DFT results

r2SCAN on r2SCAN+rVV10 geometries predicts that the reaction Zr-O + H2S → Zr-SH + H-O of one molecule with one Zr-O bond in a-ZrO2 (scission of a representative 2.04 Å bond, with 6 O around the attacked zirconium and 3 Zr around the leaving oxygen, whose other bonds lie 106° and 142° from it) (remark: the same calculation in r2SCAN+rVV10 missed its lab check on reaction energies; a learned potential made the glass; other bonds change too; the search is unsure in glasses with a metal; the attacked bond doesn't fully break) has a reaction energy relative to the gas-phase molecule and the pristine glass (negative = exothermic) of 1.98 eV.
DFT (r2SCAN) gives F_O in amorphous In-Ga oxide (In:Ga = 3:1) (relative to half a molecule each of F2 and O2, electron chemical potential at the CBM, O site with original nearest neighbours Ga at 1.89, 1.98 Å and In at 2.15, 2.45 Å) (remark: a learned potential made the glass; not checked against measurements; one site in one model; includes a lasting rearrangement of the glass) a defect formation energy, q = +1 of -1.36 eV.
r2SCAN with a full core hole predicts that an O atom (neighbours In at 2.05 Å (which has 4 O), In at 2.07 Å (5 O), In at 2.11 Å (5 O); 2.75 Å from the defect) at an O vacancy (charge 0; the missing O was bonded to 3 In; nearest metals In at 1.9 Å, In at 2.5 Å, In at 2.5 Å, In at 3.1 Å and In at 3.3 Å) in amorphous In-Zn-O with In:Zn = 5:1 (remark: such values missed their lab check; a learned potential made the glass; it may ionize in a larger cell) has a shift in the O K-edge absorption threshold with respect to the same atom without the defect of -0.36 eV and an O K-edge NEXAFS centroid shift referenced to the same atom without the defect of 0.01 eV.
PBEsol on HSE06 geometries gives the lithium-gold pair (Li_{i}–Au_{Si}) in Si-I (charge +1, spin 3/2, about C3v symmetry, nucleus: Au with 4 Si at 2.42 to 2.47 Å and 1 Li at 2.47 Å, part of the defect and with the most spin) (remark: transition-metal guests' couplings missed their lab check; the ground state is unsure; the orbital term is left out, and may be large) a ¹⁹⁷Au isotropic hyperfine coupling constant of -7.45 MHz and a gold-197 anisotropic hf parameter b (A∥ = a + 2b) of 0.03 MHz.
r2SCAN-D4/SMD//B3LYP-D4 predicts that the aqueous cleavage of the In-O bond of In(OH)2(H2O)-OSi(OH)3 (a cluster model of a silicate of In) by H2O2 (keeping its O-O bond) (3 further explicit waters, etchant at 1 mol/L, a path on which the metal first binds the new group) (remark: this method missed its lab check; a structure keeps a stray imaginary mode; the metal has fewer neighbors than in many solids, so may react far more easily than its film; the metal may hold too few waters; ωB97M-V's barriers on metals are below measured ones; forms with a further bridge, which can be much lower, were left out) has a Gibbs free energy of activation ΔG‡ at 25 °C for the greatest climb from the reactants or any previously reached minimum of 39.5 kJ/mol and a common logarithm of the transition-state theory (TST) rate per bond per second in 1 molar etchant at 25 °C of 5.9.
ωB97X-D3(BJ) predicts that the TS for the homogeneous vapor-phase exchange of ligands that converts SiHBr3 and BH3 into SiH2Br2 and BH2Br (on the singlet surface) has a r_B–Br (forming bond) of 2.11 Å and a Mayer bond order of the forming B-Br bond of 0.76.
r2SCAN on HSE06 geometries gives Os on Ti's site in tetragonal SrTiO3 [I4/mcm] (charge +1, spin 3/2, about C1 symmetry, nucleus: O with 1 Os at 1.95 Å, 1 Ti at 2.00 Å and 2 Sr at 2.69 to 2.78 Å, 1.95 Å from the atom with the most spin) (remark: some of the distortion may be the host's own; in a test radical the isotropic part was over 25% off the all-electron value) a ¹⁷O Fermi contact term of -4.93 MHz and an axial component of the ¹⁷O hyperfine tensor, (A∥ − A_iso)/2 of 3.26 MHz.
r2SCAN+rVV10 gives the etch step *Al + *OH + HF(g) → *Al-F + H2O(g) (HF turning OH into H2O; once the site has reacted with 1 HF) on bare (1-102)-oriented α-Al2O3 surface (1.22 nm² surface cell) a Al-F distance at the transition state (a bond that the reaction forms) of 1.84 Å, a O-H distance at the transition state (a bond that the reaction forms) of 1.32 Å, a fluorine–hydrogen separation in the transition state for the bond that breaks of 1.08 Å, a O-Al distance at the transition state (a bond that the reaction breaks, shortest of 3) of 1.85 Å, a O-Al distance at the transition state (a bond that the reaction breaks, longest of 3) of 2.68 Å and a lower bound on the imaginary frequency of the transition state of 305 cm-1.
RPBE on rescaled r2SCAN geometries predicts that a free-standing 2.2 nm thick (100) film of TaN [Fm-3m] (10 atomic layers, 300 K, current along [011]) (remark: not checked against measurements) has a ballistic conductance per unit width at E − EF = -0.2 eV of 32.2 G₀/nm, a ballistic conductance per unit width at E − EF = -0.1 eV of 32.4 G₀/nm, a ballistic conductance per unit width at E − EF = +0.1 eV of 31.2 G₀/nm and a ballistic conductance per unit width at E − EF = +0.2 eV of 30.7 G₀/nm.
harmonic transition-state theory on r2SCAN+rVV10//rev-vdW-DF2 predicts that CH3CH2OH* → CH3CHOH* + H* on Ir(111) with 2.5 Me-amd per nm² (1.61 nm² cell, Me-amd: N,N'-dimethylacetamidinate) (remark: the same calculation in rev-vdW-DF2 missed its lab check on clean surfaces' barriers; any barrier to entering the layer is left out) has a log10 of the reactive sticking coefficient at 300 °C, neglecting site blocking by the layer of -2.0.
DFT (r2SCAN) gives Hf on Al's site next to Mg on Al's site in wurtzite AlN [P63mc] (charge 0, atom: Hf with 5 N at 1.98 to 2.92 Å, part of the defect) a ground-state partial charge on hafnium from Bader analysis of 2.22 e.
DFT (r2SCAN) gives NiGe [Pnma] (MnP-type structure, axes b < a < c, in shear on (101) along [010], other stresses relaxed) an initial shear modulus of 98 GPa.